## tetragonal Al1 N2 Ti1 (I4_1/amd, #141), interstitial I diffusion, at rest I takes a site of N and pushes that atom out
PBEsol on rescaled r²SCAN geometries results
remark: not checked against measurements; the small cell strains the interstitial, raising its energy; the small cell strains the saddle, raising its energy; a lower path may have been missed; reaching this path from the most stable site may cost more; by separate channels that join only at a higher energy
classical (001) in-plane migration barrier (no ZPE): 3.95 eV
migration energy Em within the (001) plane including r2SCAN ZPE: 3.94 eV

## trigonal N1 Ta2 (P-31m, #162), interstitial He diffusion
PBEsol on rescaled r²SCAN geometries results
remark: not checked against measurements; reaching this path from the most stable site may cost more
classical (001) in-plane migration barrier (no ZPE): 0.25 eV
migration energy Em within the (001) plane including r2SCAN ZPE: 0.22 eV

## tetragonal Mo1 Si2 (I4/mmm, #139), interstitial S diffusion
PBEsol on rescaled r²SCAN geometries results
remark: not checked against measurements
classical (001) in-plane migration barrier (no ZPE): 1.04 eV
migration energy Em within the (001) plane including r2SCAN ZPE: 1.03 eV

## tetragonal Si2 W1 (I4/mmm, #139), interstitial F diffusion
r²SCAN+rVV10 on rescaled r²SCAN geometries results
remark: not checked against measurements
classical (001) in-plane migration barrier (no ZPE): 0.40 eV
migration energy Em within the (001) plane including r2SCAN ZPE: 0.38 eV